{"formula": "the aqueous cleavage of the Si-B bond of SiH2(OH)-BH3⁻ (a cluster model of boron-doped silicon) by F⁻ with NH4⁺", "case": "3 further explicit waters, etchant at 1 mol/L, its parts already together, direct path with no adduct", "xc": "DLPNO-CCSD(T)/CBS//B3LYP-D4 plus ωB97M-V/SMD solvation", "remark": "this method missed its lab check", "Gibbs energy ΔG of the post-reactive complex relative to the reactants at infinite separation (25 °C) [kJ mol⁻¹]": -66.9}
{"formula": "the aqueous cleavage of the Si-Si bond of SiH3-SiH3 (a cluster model of silicon) by F⁻", "case": "2 further explicit waters, etchant at 1 mol/L, associative path", "xc": "ωB97M-V/C-PCM//B3LYP-D4", "remark": "this method missed its lab check", "Gibbs energy ΔG of the post-reactive complex relative to the reactants at infinite separation (25 °C) [kJ mol⁻¹]": -55.1}
{"formula": "aqueous Si–N bond breaking in SiF₃–N(SiH₃)₂ (model cluster for silicon nitride) by H₂O₂ without breaking H₂O₂'s O–O bond", "case": "3 additional explicit water molecules, 1 M etchant, associative mechanism", "xc": "ωB97M-V/SMD//B3LYP-D4", "remark": "this method missed its lab check", "Gibbs energy ΔG of the post-reactive complex relative to the reactants at infinite separation (25 °C) [kJ mol⁻¹]": 1.7}
{"formula": "aqueous scission of the silicon–oxygen bond in Si(OSiH₃)₂F-OSiH₃ (a molecular model for SiO₂) by H₃PO₄ in the presence of H₃O⁺", "case": "microsolvated by 3 additional H2O, c(preassociated etchant) = 1 mol/L, associative path", "xc": "ωB97M-V/C-PCM//B3LYP-D4", "remark": "this method missed its lab check", "Gibbs energy ΔG of the post-reactive complex relative to the reactants at infinite separation (25 °C) [kJ mol⁻¹]": 60.3}